DFT results

Formula	Symmetry	Functional	Result
monoclinic Sc5TiP6	C2/m	r²SCAN	imaginary dielectric function ε2 (interband only) at 0.5 eV 8.3; imaginary dielectric function ε2 (interband only) at 0.75 eV 8.9; imaginary dielectric function ε2 (interband only) at 1 eV 11; imaginary dielectric function ε2 (interband only) at 1.25 eV 11; imaginary dielectric function ε2 (interband only) at 1.5 eV 11; imaginary dielectric function ε2 (interband only) at 2 eV 14
tetragonal Rh4Pt4Sn	I4/mmm	r²SCAN	imaginary dielectric function ε2 (interband only) at 0.5 eV 152; imaginary dielectric function ε2 (interband only) at 0.75 eV 82; imaginary dielectric function ε2 (interband only) at 1 eV 50; imaginary dielectric function ε2 (interband only) at 1.25 eV 35; imaginary dielectric function ε2 (interband only) at 1.5 eV 29; imaginary dielectric function ε2 (interband only) at 2 eV 24
orthorhombic Sc5RhPt2	Pbam	r²SCAN	imaginary dielectric function ε2 (interband only) at 0.5 eV 60; imaginary dielectric function ε2 (interband only) at 0.75 eV 40; imaginary dielectric function ε2 (interband only) at 1 eV 29; imaginary dielectric function ε2 (interband only) at 1.25 eV 28; imaginary dielectric function ε2 (interband only) at 1.5 eV 25; imaginary dielectric function ε2 (interband only) at 2 eV 15
tetragonal ScPt2In7	I4/mmm	r²SCAN	imaginary dielectric function ε2 (interband only) at 0.5 eV 63; imaginary dielectric function ε2 (interband only) at 0.75 eV 39; imaginary dielectric function ε2 (interband only) at 1 eV 35; imaginary dielectric function ε2 (interband only) at 1.25 eV 29; imaginary dielectric function ε2 (interband only) at 1.5 eV 28; imaginary dielectric function ε2 (interband only) at 2 eV 27
hexagonal BaAg3Zn	P63/mmc	r²SCAN	imaginary dielectric function ε2 (interband only) at 3 eV 4.5; imaginary dielectric function ε2 (interband only) at 5 eV 4.4
Ba2SrBi2	P4/mbm	r2SCAN+rVV10	imaginary dielectric function ε2 (interband only) at 0.5 eV 9.9; imaginary dielectric function ε2 (interband only) at 0.75 eV 6.9; imaginary dielectric function ε2 (interband only) at 1 eV 4.4; imaginary dielectric function ε2 (interband only) at 1.25 eV 5.5; imaginary dielectric function ε2 (interband only) at 1.5 eV 5.4; imaginary dielectric function ε2 (interband only) at 2 eV 7.5
tetragonal Sc3MgPd4	I4/mmm	r²SCAN	imaginary dielectric function ε2 (interband only) at 0.5 eV 79; imaginary dielectric function ε2 (interband only) at 0.75 eV 35; imaginary dielectric function ε2 (interband only) at 1 eV 18; imaginary dielectric function ε2 (interband only) at 1.25 eV 8.0; imaginary dielectric function ε2 (interband only) at 1.5 eV 5.1; imaginary dielectric function ε2 (interband only) at 2 eV 4.1
Y3Mg3Ir2Pt	P-62m	r²SCAN	imaginary dielectric function ε2 (interband only) at 0.5 eV 57; imaginary dielectric function ε2 (interband only) at 0.75 eV 47; imaginary dielectric function ε2 (interband only) at 1 eV 39; imaginary dielectric function ε2 (interband only) at 1.25 eV 41; imaginary dielectric function ε2 (interband only) at 1.5 eV 28; imaginary dielectric function ε2 (interband only) at 2 eV 19
hexagonal ZrPdAuAl	P63mc	r²SCAN	imaginary dielectric function ε2 (interband only) at 3 eV 15; imaginary dielectric function ε2 (interband only) at 5 eV 11
hexagonal Y2MnCo3	P63/mmc	r²SCAN	imaginary dielectric function ε2 (interband only) at 0.5 eV 52; imaginary dielectric function ε2 (interband only) at 0.75 eV 55; imaginary dielectric function ε2 (interband only) at 1 eV 41; imaginary dielectric function ε2 (interband only) at 1.25 eV 38; imaginary dielectric function ε2 (interband only) at 1.5 eV 29; imaginary dielectric function ε2 (interband only) at 2 eV 21
rhombohedral Y2IrSe	R-3m	r²SCAN	imaginary dielectric function ε2 (interband only) at 3 eV 8.6; imaginary dielectric function ε2 (interband only) at 5 eV 7.9
orthorhombic Zr7Ir2Te2	Imm2	r²SCAN	imaginary dielectric function ε2 (interband only) at 0.5 eV 55; imaginary dielectric function ε2 (interband only) at 0.75 eV 39; imaginary dielectric function ε2 (interband only) at 1 eV 29; imaginary dielectric function ε2 (interband only) at 1.25 eV 29; imaginary dielectric function ε2 (interband only) at 1.5 eV 23; imaginary dielectric function ε2 (interband only) at 2 eV 19